{"formula": "Sb4V", "sg": "C2/c", "xc": "PBEsol", "mean distance from the Sb site to its 4 nearest neighbours [Å]": 2.794}